Simulation summary

formula	space group	functional	result
SrPd<sub>2</sub>As<sub>2</sub>	I4/mmm	r2SCAN	worst-axis ρ<sub>0λ</sub> 46.3 ×10⁻¹⁶ Ω m²
Ca4Hg3Cd	R-3m	r2SCAN	worst-axis ρ<sub>0λ</sub> 11.9 ×10⁻¹⁶ Ω m²
ScTiCu<sub>4</sub>	P4/mmm	r2SCAN	worst-axis ρ<sub>0λ</sub> 102 ×10⁻¹⁶ Ω m²
Ti<sub>5</sub>Ge<sub>3</sub>	P6<sub>3</sub>/mcm	r2SCAN	worst-axis ρ<sub>0λ</sub> 29.0 ×10⁻¹⁶ Ω m²
Hf<sub>5</sub>FeSb<sub>2</sub>	I4/mcm	r2SCAN	worst-axis ρ<sub>0λ</sub> 31.8 ×10⁻¹⁶ Ω m²; spin polarization P of the electric current -18 %
Sc<sub>3</sub>Mg<sub>2</sub>In	P-3m1	r2SCAN	worst-axis ρ<sub>0λ</sub> 21.7 ×10⁻¹⁶ Ω m²
Fe<sub>2</sub>Co	P4/mmm	r2SCAN	worst-axis ρ<sub>0λ</sub> 12.0 ×10⁻¹⁶ Ω m²; spin polarization P of the electric current 81 %
Sr<sub>2</sub>PdBi<sub>3</sub>	Pmm2	r²SCAN+rVV10	worst-axis ρ<sub>0λ</sub> 48.0 ×10⁻¹⁶ Ω m²
TiRu<sub>5</sub>Ga<sub>4</sub>	P4/mmm	r2SCAN	worst-axis ρ<sub>0λ</sub> 14.5 ×10⁻¹⁶ Ω m²; spin polarization P of the electric current 0.0 %
Hf2ZrPd4As4	Pm	r2SCAN	worst-axis ρ<sub>0λ</sub> 299 ×10⁻¹⁶ Ω m²
Ca<sub>4</sub>SnSb	P4/mmm	r2SCAN	worst-axis ρ<sub>0λ</sub> 36.2 ×10⁻¹⁶ Ω m²
SrIrIn<sub>3</sub>	Pnma	r2SCAN	worst-axis ρ<sub>0λ</sub> 35.1 ×10⁻¹⁶ Ω m²
Fe<sub>4</sub>AuAl<sub>5</sub>	P4/mmm	r2SCAN	worst-axis ρ<sub>0λ</sub> 42.1 ×10⁻¹⁶ Ω m²
Nd<sub>2</sub>RhSi<sub>3</sub>	P6/mmm	r2SCAN	worst-axis ρ<sub>0λ</sub> 25.5 ×10⁻¹⁶ Ω m²
Ba<sub>2</sub>MgReN<sub>4</sub>	P2<sub>1</sub>/m	r2SCAN	worst-axis ρ<sub>0λ</sub> 51.6 ×10⁻¹⁶ Ω m²
LaZn<sub>7</sub>	Immm	r2SCAN	worst-axis ρ<sub>0λ</sub> 17.0 ×10⁻¹⁶ Ω m²
La3Cu3Zn8	Immm	r2SCAN	worst-axis ρ<sub>0λ</sub> 27.3 ×10⁻¹⁶ Ω m²
Cu2Au13	P-1	r2SCAN	worst-axis ρ<sub>0λ</sub> 13.3 ×10⁻¹⁶ Ω m²
ScMg<sub>3</sub>In<sub>4</sub>	I4/mmm	r2SCAN	worst-axis ρ<sub>0λ</sub> 15.8 ×10⁻¹⁶ Ω m²
YScMg<sub>2</sub>Au<sub>4</sub>	R-3m	r2SCAN	worst-axis ρ<sub>0λ</sub> 12.9 ×10⁻¹⁶ Ω m²
Ag<sub>13</sub>Zn<sub>3</sub>	Amm2	r2SCAN	worst-axis ρ<sub>0λ</sub> 11.0 ×10⁻¹⁶ Ω m²
Sr<sub>2</sub>MgRh<sub>4</sub>Bi<sub>3</sub>	P-4m2	r2SCAN	worst-axis ρ<sub>0λ</sub> 28.6 ×10⁻¹⁶ Ω m²
La<sub>2</sub>RhPd	Amm2	r2SCAN	worst-axis ρ<sub>0λ</sub> 19.0 ×10⁻¹⁶ Ω m²
Cd<sub>2</sub>InBi<sub>5</sub>	Cm	r²SCAN+rVV10	worst-axis ρ<sub>0λ</sub> 25.4 ×10⁻¹⁶ Ω m²
Rb<sub>3</sub>KHg<sub>2</sub>F<sub>9</sub>	P-3m1	r2SCAN	worst-axis ρ<sub>0λ</sub> 332 ×10⁻¹⁶ Ω m²; spin polarization P of the electric current -100 %
Zr2CrIn	P4/mmm	r2SCAN	worst-axis ρ<sub>0λ</sub> 31.6 ×10⁻¹⁶ Ω m²; spin polarization P of the electric current -28 %
LaRh<sub>2</sub>Ir	R-3m	r2SCAN	worst-axis ρ<sub>0λ</sub> 16.8 ×10⁻¹⁶ Ω m²
Sc11Pt4Ga9	Cmmm	r2SCAN	worst-axis ρ<sub>0λ</sub> 45.6 ×10⁻¹⁶ Ω m²
Ti4NbS8	R-3m	r2SCAN	worst-axis ρ<sub>0λ</sub> 24.2 ×10⁻¹⁶ Ω m²; spin polarization P of the electric current -17 %
Ag<sub>6</sub>Zn<sub>4</sub>Al	Cmcm	r2SCAN	worst-axis ρ<sub>0λ</sub> 15.8 ×10⁻¹⁶ Ω m²
Ca<sub>2</sub>Al<sub>3</sub>Ge	Pmm2	r2SCAN	worst-axis ρ<sub>0λ</sub> 26.3 ×10⁻¹⁶ Ω m²
ordered Mg<sub>1.5</sub>Zn<sub>0.5</sub>Au	P4/mmm	r2SCAN	worst-axis ρ<sub>0λ</sub> 11.4 ×10⁻¹⁶ Ω m²